First-principles data

compound & case & method & remark & average Bader charge of the cations in cation plane 1 [e] & average Bader charge of the cations in cation plane 2 [e] & average Bader charge of the cations in cation plane 3 [e] & average Bader charge of the cations in cation plane 4 [e] & average Bader charge of the cations in cation plane 5 [e] & average Bader charge of the cations in cation plane 6 [e] \\
\hline
MFM capacitor of tetragonal (P4mm) KNbO3 (001) with its Co-terminated CoAl(001) top and bottom electrodes shorted & 16 cation planes thick, ending in NbO2 below and KO above, CsCl-type CoAl strained to fit the film, abrupt single-domain model, polarized toward the top interface, planes counted from the interface that the polarization points away from & r2SCAN+rVV10 & not checked against measurements & 2.54 & 0.84 & 2.85 & 0.83 & 2.86 & 0.83 \\